Task: estimate the DFT (r2SCAN) result for a neutral Al vacancy (10-fold site) in EuFe4Al8 [I4/mmm] (26-atom cell, from the pure elements).
Answer: formation energy 2.45 eV

Q: What does DFT (PBEsol) give for the (110) surface of LaPdGa4 [Cmcm] (8.3 Å film)?
A: The average nearest-neighbor distance is 2.627 Å, the slab thickness d between the centres of the outermost atoms is 7.167 Å and the minimum distance between any two atoms is 2.460 Å.

Task: estimate the PET-MAD-S 1.6 (machine-learned potential) result for Sb(Cd) in SnCdSe₂ [#123] (1 out of 8).
Answer: energy of substitution 1.39 eV

Q: What does DFT (PBEsol) give for FeCo₃Pd₂ [#164] (remark: without LO-TO splitting)?
A: The highest phonon wavenumber at q = 0 (without LO–TO splitting) is 272 cm-1.

Q: What does EAM (force field) give for CoCuAl₂ (110) [#225] (thickness t = 4.1 Å)?
A: The surface energy σ is 1.23 J/m^2.

Task: estimate the DFT (r2SCAN) result for neutral Nᵢ in Pd₉Au₂Ag [#123] (24-site supercell, all Δμ = 0 relative to the elemental phases).
Answer: formation energy 2.51 eV

Task: estimate the MACE-MPA-0 (machine-learned potential) result for SnSi₇GeC [#8].
Answer: Voigt–Reuss–Hill shear modulus 34.32 GPa, Hill Young's modulus E_H 88.50 GPa, highest Γ-point phonon frequency of the simulation cell 546.3 cm-1, ΔE_mix vs. Cm SnSi₈C and Cm SnGe₈C -9.644 meV per atom, Poisson's ratio (Hill) 0.289 and estimated Vickers hardness (empirical correlation) 5.182 GPa

Q: What does r2SCAN+rVV10 give for the (001) surface of Ba4InO [I41/a] (4.5 Å film)?
A: The N(E) within ~0.2 eV of E_F is 0.613 states/eV per atom.

Task: estimate the HISS result for Ag substituting for Ni (site 2 of 6) in Fe3Co2PtNi6 [P3m1] (16.7% Ag) (remark: doubtful: the cell isn't fully relaxed).
Answer: N(E) within ~0.4 eV of E_F 0.311 states/eV per atom, electron spin polarization in an energy window around E_F -28.93 %, net magnetic moment of the simulation cell (spin only) 19.15 μB and maximum site-projected spin moment 3.531 μB

Task: estimate the DFT (r2SCAN) result for Cd(Ag) in Ag₂TiF₆ [#162] (1 out of 6).
Answer: cell length a 5.550 Å, c lattice constant 4.640 Å, average nearest-neighbor distance at the 6-coordinate dopant site 2.255 Å and lattice volume change on a per-atom basis -4.571 %

Q: What does hybrid DFT (HSE06) give for CdHg₂SSe₂ (100) [#36] (thickness t = 12.8 Å)?
A: The average nearest-neighbor distance is 2.578 Å, the slab thickness d between the centres of the outermost atoms is 11.01 Å and the minimum distance between any two atoms is 2.556 Å.

Q: What does DFT (r2SCAN) give for Ni₂AuAgSn₄ (010) [#12] (thickness t = 4.1 Å)?
A: The surface energy σ is 0.86 J/m^2.

Task: estimate the hybrid DFT (HSE06) result for Pt4Au [C2/m].
Answer: calculated bandgap energy 0.00 eV

Q: What does EAM (force field) give for Ta₅W (110) [#123] (thickness t = 4.6 Å)?
A: The surface energy σ is 2.02 J/m^2.

Task: estimate the HSE12s result for Pd₆SnTe₂ (100) [#107] (thickness t = 4.0 Å).
Answer: N(E) within ~0.2 eV of E_F 0.365 states/eV per atom

Task: estimate the HSEsol+SOC result for SrAuBi (112̄0) [#186] (thickness t = 4.8 Å).
Answer: calculated minimum direct energy gap 0.810 eV

Q: What does DFT (PBEsol) give for Mn(Fe) in CuFeI₄ [#5] (1 out of 6)?
A: The net magnetic moment of the simulation cell (spin only) is 1 μB and the maximum site-projected spin moment is 3.906 μB.

Q: What does DFT (PBEsol) give for BaSrW₂O₈ [#119] (remark: without LO-TO splitting)?
A: The highest phonon wavenumber at q = 0 (without LO–TO splitting) is 954 cm-1.

Task: estimate the MS-B86bl result for the (110) surface of ScAu2Al [Fm-3m] (6.9 Å film).
Answer: work function Φ 3.91 eV

Task: estimate the DFT (r2SCAN) result for Nb₂Pd (100) [#140] (thickness t = 6.3 Å).
Answer: average nearest-neighbor distance 2.509 Å, slab thickness d between the centres of the outermost atoms 4.128 Å and minimum distance between any two atoms 2.476 Å

Q: What does DFT (LDA) give for Zn(Cu) (site 1 of 3) in Cu₅In [#65] (1 out of 30)?
A: The energy of substitution is 0.02 eV.

Task: estimate the optB88-vdW result for Bi(Si) (site 3 of 3) in Fe₁₁Si₅ [#221] (Bi doping level: 20%).
Answer: N(E) within ~0.4 eV of E_F 0.846 states/eV per atom, electron spin polarization in an energy window around E_F 21.13 %, net magnetic moment of the simulation cell (spin only) 13.54 μB and maximum site-projected spin moment 2.653 μB

Task: estimate the DFT (r2SCAN) result for neutral Nb(Mo) (next to 6 As) in NbMo₃As₆ [#8] (periodic cell with 30 atoms).
Answer: N(E) within ~0.4 eV of E_F 0.413 states/eV per atom

Q: What does rev-vdW-DF2 give for Ga₅BN₆ [#189]?
A: The average volume per atom is 12.9 Å3/atom.